Computed values

| Crystal | Symmetry | Method | Real permittivity ε′ at 633 nm | ε_2 at 633 nm |
|---|---|---|---|---|
| CaAu₂Ge₂ | I4/mmm | r2SCAN | 5.0 | 9.3 |